{"formula": "interstitial H near the Si(111)/SiO2 interface", "case": "0.1 Å from interface 2 in a-SiO2, bonded to 2 Si for q = +1 and to 1 Si for q = -1", "xc": "TASK", "remark": "one site in one model; shallow levels aren't counted", "equilibrium trap charge state with EF at Ev of Si [e]": 1, "stable charge state at the Si CBM [e]": -1}
{"formula": "Si3N4/Si(001) interface with a nearby nitrogen vacancy", "case": "in the silicon, 0.1 Å away from interface 1", "xc": "TASK", "remark": "one site in one model; shallow levels aren't counted", "equilibrium trap charge state with EF at Ev of Si [e]": 1, "stable charge state at the Si CBM [e]": -1}
{"formula": "H interstitial near the interfaces of a HfO2/SiO2/Si(001) gate stack", "case": "0.7 Å from interface 1 into the Si, upper Si(001)–SiO2 interface, q = +1: bonded to 2 Si, q = -1: bonded to 1 Si", "xc": "TASK", "remark": "one site in one model; shallow levels aren't counted", "equilibrium trap charge state with EF at Ev of Si [e]": 1, "stable charge state at the Si CBM [e]": -1}